r²SCAN predicts that ZrSn2 (space group P6222) has an incompressibility of 97 GPa.